Calculated properties

OH-terminated amorphous HfO2 (6.7 OH nm⁻²), reaction Hf(NMe2)4 → HfC8H24N4(H)* (in which the surface's O-H bond parts, with what it took from the surface in brackets; Hf(NMe2)4 = tetrakis(dimethylamido)hafnium) at a full inhibitor layer of CF3C2H4SH (bound by CF3C2H4SH + OH* → C3H4SF3* + H2O; 3.3 per nm²), lateral cell area: 1.19 nm²; rev-vdW-DF2//r2SCAN+rVV10 (remark: not checked against measurements; one patch of a glass that a learned potential made); ΔE, separated reactants → adsorbed products: -1.21 eV
bare (100) face of TiN, reaction ZrCp(NMe2)3 → Zr(C5H5)(NMe2)2* + NMe2* (ZrCp(NMe2)3 = (cyclopentadienyl)tris(dimethylamido)zirconium) at a full inhibitor layer of aniline (bound by aniline → C6H6N* + ½ H2; 4.5 per nm²), lateral cell area: 1.78 nm²; rev-vdW-DF2//r2SCAN+rVV10 (remark: not checked against measurements; from a constrained structure, not a true saddle; its electronic state is in doubt; the inhibitors move aside, over an unknown barrier); activation energy from the adsorbed state: 5.07 eV